r²SCAN on HSE06 geometries run on rock-salt magnesium monoxide, Pd substitutional on Mg (Pd_Mg), charge 0, spin 1, about Oh symmetry finished: total spin population on the Mg atoms = 0.02 electrons, total spin population on the O atoms = 0.67 electrons, total spin population on the Pd atoms = 1.31 electrons